Simulation summary

| crystal | system | functional | remark | result |
|---|---|---|---|---|
| amorphous ternary oxide containing indium and gallium in a mole ratio of 1 to 5 | O atom (neighbours Ga at 1.87 Å (which has 5 O), Ga at 1.97 Å (4 O), In at 2.03 Å (6 O); 3.56 Å from the defect) at an O vacancy (charge 0; the missing O was bonded to 4 Ga; nearest metals Ga at 1.9 Å, Ga at 1.9 Å, Ga at 2.4 Å, Ga at 2.8 Å and Ga at 3.1 Å), convolved with a 1 eV broadening function, energies calibrated on the observed peak of ZnO | r2SCAN with half a core hole | such values missed their lab check; a learned potential made the glass; includes a lasting rearrangement of the glass | photon energy at which the O K-edge absorption cross section first reaches 0.25 Mb 531.70 eV; centre of gravity of the oxygen K-edge X-ray absorption spectrum over 528–548 eV 539.14 eV; energy of the 1st of 4 peaks in the oxygen K-edge X-ray absorption spectrum 533.5 eV; hν at the 2nd of 4 O K-edge absorption maxima 535.8 eV; photon energy at the 3rd of 4 O K-edge absorption maxima 541.2 eV; O K-edge XANES peak energy (peak 4 of 4) 545.2 eV |
| amorphous ternary oxide containing gallium and zinc in a mole ratio of 1 to 1 | O atom (neighbours Ga at 1.85 Å (which has 4 O), Ga at 1.89 Å (4 O), Ga at 1.98 Å (3 O); 3.07 Å from the defect) at an O vacancy (charge 0; the missing O was bonded to 1 Ga and 3 Zn; nearest metals Zn at 1.6 Å, Ga at 1.6 Å, Zn at 1.8 Å, Ga at 3.0 Å and Zn at 3.0 Å), convolved with a 1 eV broadening function, energies calibrated on the observed peak of ZnO | r2SCAN with half a core hole | such values missed their lab check; a learned potential made the glass | photon energy at which the O K-edge absorption cross section first reaches 0.25 Mb 532.60 eV; centre of gravity of the oxygen K-edge X-ray absorption spectrum over 528–548 eV 539.10 eV; E_peak of the O K-edge absorption (single peak) 537.9 eV |
| amorphous In-Ga oxide (In:Ga = 1:2) | O atom (neighbours Ga at 1.86 Å (which has 4 O), In at 2.02 Å (4 O), In at 2.34 Å (5 O); 1.7 Å from the defect) at an O vacancy (charge +2; the missing O was bonded to 2 In and 1 Ga; nearest metals In at 1.6 Å, Ga at 2.6 Å, In at 2.6 Å, Ga at 3.1 Å and Ga at 3.6 Å), 1 eV broadening, energy scale calibrated to ZnO's measured peak | r2SCAN with a full core hole | such values missed their lab check; a learned potential made the glass; includes a lasting rearrangement of the glass | photon energy at which the O K-edge absorption cross section first reaches 0.25 Mb 531.05 eV; centre of gravity of the oxygen K-edge X-ray absorption spectrum over 528–548 eV 538.41 eV; energy of the 1st of 2 peaks in the oxygen K-edge X-ray absorption spectrum 532.3 eV; hν at the 2nd of 2 O K-edge absorption maxima 541.6 eV |
| amorphous ternary oxide containing gallium and zinc in a mole ratio of 1 to 2 | O atom (of a hydroxyl; neighbours Ga at 1.92 Å (which has 4 O), Zn at 2.08 Å (4 O), Zn at 2.22 Å (5 O); H at 0.970 Å; 0.97 Å from the defect) at interstitial H (charge +1; as a hydroxyl; nearest metals Ga at 2.4 Å, Zn at 2.5 Å, Zn at 2.6 Å, Ga at 2.8 Å and Zn at 3.1 Å), convolved with a 1 eV broadening function, energies calibrated on the observed peak of ZnO | LAK with a full core hole on r2SCAN geometries | such values missed their lab check; a learned potential made the glass | photon energy at which the O K-edge absorption cross section first reaches 0.25 Mb 533.86 eV; centre of gravity of the oxygen K-edge X-ray absorption spectrum over 528–548 eV 539.02 eV; E_peak of the O K-edge absorption (single peak) 536.6 eV |
| amorphous InGaZnO4 of low density (5.24 g/cm³) | O atom (neighbours Ga at 1.84 Å (which has 4 O), Ga at 1.97 Å (5 O), Zn at 2.03 Å (5 O), In at 2.64 Å (5 O); 2.25 Å from the defect) at an O vacancy (charge +2; the missing O was bonded to 1 In and 2 Ga; nearest metals Ga at 2.0 Å, In at 2.6 Å, Zn at 2.8 Å, Ga at 2.8 Å and Ga at 3.2 Å), 1 eV broadening, energy scale calibrated to ZnO's measured peak | r2SCAN with a full core hole | such values missed their lab check; a learned potential made the glass; includes a lasting rearrangement of the glass | photon energy at which the O K-edge absorption cross section first reaches 0.25 Mb 532.25 eV; centre of gravity of the oxygen K-edge X-ray absorption spectrum over 528–548 eV 538.74 eV; energy of the 1st of 2 peaks in the oxygen K-edge X-ray absorption spectrum 534.1 eV; hν at the 2nd of 2 O K-edge absorption maxima 539.9 eV |
| amorphous In-Ga oxide (In:Ga = 3:1) | O atom (neighbours Ga at 1.90 Å (which has 4 O), In at 2.08 Å (7 O), In at 2.16 Å (6 O), In at 2.39 Å (6 O)), defect-free, quenched sample 8, 1 eV broadening, energy scale calibrated to ZnO's measured peak | LAK with a full core hole on r2SCAN geometries | such values missed their lab check; a learned potential made the glass | photon energy at which the O K-edge absorption cross section first reaches 0.25 Mb 532.46 eV; centre of gravity of the oxygen K-edge X-ray absorption spectrum over 528–548 eV 538.25 eV; energy of the 1st of 2 peaks in the oxygen K-edge X-ray absorption spectrum 534.4 eV; hν at the 2nd of 2 O K-edge absorption maxima 537.1 eV |
| amorphous In-Ga-Zn oxide (In:Ga:Zn = 1:4:1) | O atom (neighbours Ga at 1.83 Å (which has 5 O), Ga at 1.85 Å (5 O), In at 2.35 Å (7 O)), defect-free, quenched sample 5, 1 eV broadening, energy scale calibrated to ZnO's measured peak | r2SCAN with half a core hole | such values missed their lab check; a learned potential made the glass | photon energy at which the O K-edge absorption cross section first reaches 0.25 Mb 532.46 eV; centre of gravity of the oxygen K-edge X-ray absorption spectrum over 528–548 eV 539.21 eV; energy of the 1st of 5 peaks in the oxygen K-edge X-ray absorption spectrum 533.9 eV; hν at the 2nd of 5 O K-edge absorption maxima 536.4 eV; photon energy at the 3rd of 5 O K-edge absorption maxima 538.2 eV; O K-edge XANES peak energy (peak 4 of 5) 540.1 eV |
| amorphous In-Ga-Zn oxide (In:Ga:Zn = 10:1:1) | O atom (neighbours Zn at 2.05 Å (which has 4 O), In at 2.21 Å (5 O), In at 2.22 Å (5 O), In at 2.27 Å (5 O); 1.64 Å from the defect) at an O vacancy (charge +2; the missing O was bonded to 2 In and 1 Zn; nearest metals Zn at 1.9 Å, In at 2.2 Å, In at 2.3 Å, In at 3.2 Å and In at 3.5 Å), 1 eV broadening, energy scale calibrated to ZnO's measured peak | LAK with a full core hole on r2SCAN geometries | such values missed their lab check; a learned potential made the glass | photon energy at which the O K-edge absorption cross section first reaches 0.25 Mb 531.21 eV; centre of gravity of the oxygen K-edge X-ray absorption spectrum over 528–548 eV 538.17 eV; energy of the 1st of 2 peaks in the oxygen K-edge X-ray absorption spectrum 532.8 eV; hν at the 2nd of 2 O K-edge absorption maxima 538.5 eV |
| amorphous ternary oxide containing indium and zinc in a mole ratio of 1 to 1 | O atom (neighbours In at 2.03 Å (which has 4 O), In at 2.23 Å (5 O), In at 2.30 Å (6 O), In at 2.32 Å (6 O)), non-defective cell, melt-quench realization 6, spectrum broadened by 1 eV, photon energies calibrated using the experimental ZnO peak | LAK with a full core hole on r2SCAN geometries | such values missed their lab check; a learned potential made the glass | photon energy at which the O K-edge absorption cross section first reaches 0.25 Mb 530.31 eV; centre of gravity of the oxygen K-edge X-ray absorption spectrum over 528–548 eV 538.29 eV; energy of the 1st of 4 peaks in the oxygen K-edge X-ray absorption spectrum 534.4 eV; hν at the 2nd of 4 O K-edge absorption maxima 537.3 eV; photon energy at the 3rd of 4 O K-edge absorption maxima 540.4 eV; O K-edge XANES peak energy (peak 4 of 4) 544.3 eV |
| amorphous Ga-Zn oxide (Ga:Zn = 1:5) | O atom (neighbours Zn at 1.92 Å (which has 3 O), Zn at 1.95 Å (4 O), Zn at 2.01 Å (4 O), Zn at 2.20 Å (4 O)), defect-free, quenched sample 2, 1 eV broadening, energy scale calibrated to ZnO's measured peak | r2SCAN with a full core hole | such values missed their lab check; a learned potential made the glass | photon energy at which the O K-edge absorption cross section first reaches 0.25 Mb 531.90 eV; centre of gravity of the oxygen K-edge X-ray absorption spectrum over 528–548 eV 538.43 eV; energy of the 1st of 3 peaks in the oxygen K-edge X-ray absorption spectrum 533.1 eV; hν at the 2nd of 3 O K-edge absorption maxima 537.0 eV; photon energy at the 3rd of 3 O K-edge absorption maxima 542.0 eV |
| a-In–Ga–Zn–O with cation ratio In:Ga:Zn = 2:1:3 | O atom (neighbours Zn at 1.91 Å (which has 4 O), Zn at 1.91 Å (4 O), Zn at 1.96 Å (4 O), Zn at 2.30 Å (5 O); 2.58 Å from the defect) at an O vacancy (charge +2; the missing O was bonded to 1 In and 2 Zn; nearest metals Zn at 2.2 Å, Zn at 2.3 Å, In at 2.4 Å, Zn at 3.1 Å and In at 3.1 Å), convolved with a 1 eV broadening function, energies calibrated on the observed peak of ZnO | r2SCAN with a full core hole | such values missed their lab check; a learned potential made the glass | photon energy at which the O K-edge absorption cross section first reaches 0.25 Mb 531.09 eV; centre of gravity of the oxygen K-edge X-ray absorption spectrum over 528–548 eV 538.78 eV; energy of the 1st of 3 peaks in the oxygen K-edge X-ray absorption spectrum 534.8 eV; hν at the 2nd of 3 O K-edge absorption maxima 537.5 eV; photon energy at the 3rd of 3 O K-edge absorption maxima 542.3 eV |
| amorphous In-Ga-Zn oxide (In:Ga:Zn = 1:3:2) | O atom (neighbours Ga at 1.87 Å (which has 4 O), Zn at 2.02 Å (5 O), Zn at 2.04 Å (4 O)), defect-free, quenched sample 7, 1 eV broadening, energy scale calibrated to ZnO's measured peak | r2SCAN with half a core hole | such values missed their lab check; a learned potential made the glass | photon energy at which the O K-edge absorption cross section first reaches 0.25 Mb 531.93 eV; centre of gravity of the oxygen K-edge X-ray absorption spectrum over 528–548 eV 538.93 eV; energy of the 1st of 4 peaks in the oxygen K-edge X-ray absorption spectrum 534.2 eV; hν at the 2nd of 4 O K-edge absorption maxima 537.1 eV; photon energy at the 3rd of 4 O K-edge absorption maxima 541.5 eV; O K-edge XANES peak energy (peak 4 of 4) 546.7 eV |
| amorphous ternary oxide containing gallium and zinc in a mole ratio of 2 to 1 | O atom (neighbours Ga at 1.84 Å (which has 4 O), Ga at 1.86 Å (4 O), Ga at 1.89 Å (5 O)), non-defective cell, melt-quench realization 3, spectrum broadened by 1 eV, photon energies calibrated using the experimental ZnO peak | LAK with a full core hole on r2SCAN geometries | such values missed their lab check; a learned potential made the glass | photon energy at which the O K-edge absorption cross section first reaches 0.25 Mb 533.28 eV; centre of gravity of the oxygen K-edge X-ray absorption spectrum over 528–548 eV 538.76 eV; E_peak of the O K-edge absorption (single peak) 537.4 eV |
| a-In–Ga–Zn–O with cation ratio In:Ga:Zn = 1:1:2 | O atom (neighbours Zn at 1.89 Å (which has 4 O), Zn at 1.91 Å (4 O), In at 2.13 Å (6 O)), non-defective cell, melt-quench realization 8, spectrum broadened by 1 eV, photon energies calibrated using the experimental ZnO peak | r2SCAN with half a core hole | such values missed their lab check; a learned potential made the glass | photon energy at which the O K-edge absorption cross section first reaches 0.25 Mb 531.77 eV; centre of gravity of the oxygen K-edge X-ray absorption spectrum over 528–548 eV 538.44 eV; energy of the 1st of 2 peaks in the oxygen K-edge X-ray absorption spectrum 533.7 eV; hν at the 2nd of 2 O K-edge absorption maxima 537.4 eV |
| amorphous ternary oxide containing indium and zinc in a mole ratio of 5 to 1 | O atom (neighbours Zn at 1.99 Å (which has 4 O), In at 2.10 Å (5 O), In at 2.20 Å (5 O), In at 2.38 Å (5 O); 3.97 Å from the defect) at an O vacancy (charge +2; the missing O was bonded to 4 In; nearest metals In at 2.2 Å, In at 2.2 Å, In at 2.4 Å, In at 2.4 Å and In at 3.0 Å), convolved with a 1 eV broadening function, energies calibrated on the observed peak of ZnO | r2SCAN with a full core hole | such values missed their lab check; a learned potential made the glass | photon energy at which the O K-edge absorption cross section first reaches 0.25 Mb 531.50 eV; centre of gravity of the oxygen K-edge X-ray absorption spectrum over 528–548 eV 538.14 eV; energy of the 1st of 2 peaks in the oxygen K-edge X-ray absorption spectrum 533.4 eV; hν at the 2nd of 2 O K-edge absorption maxima 538.3 eV |
| a-In–Ga–Zn–O with cation ratio In:Ga:Zn = 3:1:1 | O atom (neighbours Zn at 1.96 Å (which has 3 O), Ga at 1.97 Å (5 O), In at 2.26 Å (6 O), In at 2.28 Å (5 O)), non-defective cell, melt-quench realization 8, spectrum broadened by 1 eV, photon energies calibrated using the experimental ZnO peak | r2SCAN with half a core hole | such values missed their lab check; a learned potential made the glass | photon energy at which the O K-edge absorption cross section first reaches 0.25 Mb 531.82 eV; centre of gravity of the oxygen K-edge X-ray absorption spectrum over 528–548 eV 538.61 eV; energy of the 1st of 3 peaks in the oxygen K-edge X-ray absorption spectrum 534.3 eV; hν at the 2nd of 3 O K-edge absorption maxima 539.2 eV; photon energy at the 3rd of 3 O K-edge absorption maxima 547.2 eV |
| amorphous In-Ga oxide (In:Ga = 1:1) | O atom (neighbours Ga at 1.83 Å (which has 4 O), Ga at 1.86 Å (5 O), In at 2.16 Å (6 O)), defect-free, quenched sample 6, 1 eV broadening, energy scale calibrated to ZnO's measured peak | r2SCAN with half a core hole | such values missed their lab check; a learned potential made the glass | photon energy at which the O K-edge absorption cross section first reaches 0.25 Mb 532.86 eV; centre of gravity of the oxygen K-edge X-ray absorption spectrum over 528–548 eV 538.99 eV; energy of the 1st of 2 peaks in the oxygen K-edge X-ray absorption spectrum 534.9 eV; hν at the 2nd of 2 O K-edge absorption maxima 536.7 eV |
| a-In–Ga–Zn–O with cation ratio In:Ga:Zn = 3:2:1 | O atom (neighbours Ga at 1.79 Å (which has 4 O), Zn at 1.99 Å (5 O), In at 2.17 Å (6 O); 3.92 Å from the defect) at an O vacancy (charge 0; the missing O was bonded to 2 In, 1 Ga and 1 Zn; nearest metals In at 1.7 Å, Ga at 1.8 Å, Zn at 2.2 Å, In at 2.4 Å and In at 3.4 Å), convolved with a 1 eV broadening function, energies calibrated on the observed peak of ZnO | r2SCAN with a full core hole | such values missed their lab check; a learned potential made the glass | photon energy at which the O K-edge absorption cross section first reaches 0.25 Mb 531.63 eV; centre of gravity of the oxygen K-edge X-ray absorption spectrum over 528–548 eV 538.43 eV; energy of the 1st of 3 peaks in the oxygen K-edge X-ray absorption spectrum 534.6 eV; hν at the 2nd of 3 O K-edge absorption maxima 536.7 eV; photon energy at the 3rd of 3 O K-edge absorption maxima 539.1 eV |
| amorphous In-Ga-Zn oxide (In:Ga:Zn = 5:1:6) | O atom (neighbours In at 2.09 Å (which has 5 O), Zn at 2.09 Å (5 O), In at 2.15 Å (6 O), In at 2.20 Å (6 O)), defect-free, quenched sample 7, 1 eV broadening, energy scale calibrated to ZnO's measured peak | r2SCAN with half a core hole | such values missed their lab check; a learned potential made the glass | photon energy at which the O K-edge absorption cross section first reaches 0.25 Mb 531.01 eV; centre of gravity of the oxygen K-edge X-ray absorption spectrum over 528–548 eV 538.68 eV; energy of the 1st of 4 peaks in the oxygen K-edge X-ray absorption spectrum 532.4 eV; hν at the 2nd of 4 O K-edge absorption maxima 534.8 eV; photon energy at the 3rd of 4 O K-edge absorption maxima 537.8 eV; O K-edge XANES peak energy (peak 4 of 4) 540.3 eV |
| amorphous ternary oxide containing indium and zinc in a mole ratio of 1 to 2 | O atom (neighbours In at 2.04 Å (which has 5 O), In at 2.10 Å (6 O), In at 2.20 Å (5 O), Zn at 2.40 Å (5 O)), non-defective cell, melt-quench realization 4, spectrum broadened by 1 eV, photon energies calibrated using the experimental ZnO peak | r2SCAN with a full core hole | such values missed their lab check; a learned potential made the glass | photon energy at which the O K-edge absorption cross section first reaches 0.25 Mb 531.10 eV; centre of gravity of the oxygen K-edge X-ray absorption spectrum over 528–548 eV 538.51 eV; energy of the 1st of 5 peaks in the oxygen K-edge X-ray absorption spectrum 533.3 eV; hν at the 2nd of 5 O K-edge absorption maxima 536.7 eV; photon energy at the 3rd of 5 O K-edge absorption maxima 539.9 eV; O K-edge XANES peak energy (peak 4 of 5) 541.3 eV |
| amorphous ternary oxide containing indium and zinc in a mole ratio of 2 to 1 | O atom (neighbours In at 2.15 Å (which has 6 O), In at 2.17 Å (5 O), In at 2.28 Å (6 O), In at 2.37 Å (5 O); 2.5 Å from the defect) at an O vacancy (charge +2; the missing O was bonded to 3 In; nearest metals In at 2.3 Å, In at 2.7 Å, In at 2.8 Å, Zn at 2.9 Å and Zn at 3.0 Å), convolved with a 1 eV broadening function, energies calibrated on the observed peak of ZnO | LAK with a full core hole on r2SCAN geometries | such values missed their lab check; a learned potential made the glass; includes a lasting rearrangement of the glass | photon energy at which the O K-edge absorption cross section first reaches 0.25 Mb 530.98 eV; centre of gravity of the oxygen K-edge X-ray absorption spectrum over 528–548 eV 538.12 eV; energy of the 1st of 3 peaks in the oxygen K-edge X-ray absorption spectrum 533.7 eV; hν at the 2nd of 3 O K-edge absorption maxima 537.6 eV; photon energy at the 3rd of 3 O K-edge absorption maxima 539.4 eV |
| a-In–Ga–Zn–O with cation ratio In:Ga:Zn = 2:3:1 | mean spectrum of 64 random O atoms, defect-free model, absolute energies fixed by the experimental peak of ZnO, 1 eV broadening applied | LAK with a full core hole on r2SCAN geometries | such values missed their lab check; a learned potential made the glass | photon energy at which the O K-edge absorption cross section first reaches 0.25 Mb 532.08 eV; centre of gravity of the oxygen K-edge X-ray absorption spectrum over 528–548 eV 538.55 eV; E_peak of the O K-edge absorption (single peak) 534.3 eV |
| a-In–Ga–Zn–O with cation ratio In:Ga:Zn = 1:3:6 | O atom (neighbours Zn at 1.96 Å (which has 4 O), Zn at 1.97 Å (4 O), Ga at 2.01 Å (5 O), In at 2.13 Å (5 O)), non-defective cell, melt-quench realization 5, spectrum broadened by 1 eV, photon energies calibrated using the experimental ZnO peak | r2SCAN with a full core hole | such values missed their lab check; a learned potential made the glass | photon energy at which the O K-edge absorption cross section first reaches 0.25 Mb 532.16 eV; centre of gravity of the oxygen K-edge X-ray absorption spectrum over 528–548 eV 538.89 eV; energy of the 1st of 5 peaks in the oxygen K-edge X-ray absorption spectrum 534.1 eV; hν at the 2nd of 5 O K-edge absorption maxima 538.2 eV; photon energy at the 3rd of 5 O K-edge absorption maxima 539.7 eV; O K-edge XANES peak energy (peak 4 of 5) 542.2 eV |
| a-In–Ga–Zn–O with cation ratio In:Ga:Zn = 1:1:4 | O atom (neighbours Zn at 1.96 Å (which has 4 O), Zn at 2.00 Å (4 O), In at 2.13 Å (5 O), In at 2.19 Å (5 O)), non-defective cell, melt-quench realization 5, spectrum broadened by 1 eV, photon energies calibrated using the experimental ZnO peak | r2SCAN with half a core hole | such values missed their lab check; a learned potential made the glass | photon energy at which the O K-edge absorption cross section first reaches 0.25 Mb 531.59 eV; centre of gravity of the oxygen K-edge X-ray absorption spectrum over 528–548 eV 538.73 eV; energy of the 1st of 3 peaks in the oxygen K-edge X-ray absorption spectrum 533.7 eV; hν at the 2nd of 3 O K-edge absorption maxima 538.5 eV; photon energy at the 3rd of 3 O K-edge absorption maxima 545.7 eV |